Simulation summary

Compound; Symmetry; Method; Magnetic moment per atom [μB per atom]
Zr2N2Po; P-3m1, trigonal; r2SCAN+rVV10; 0.00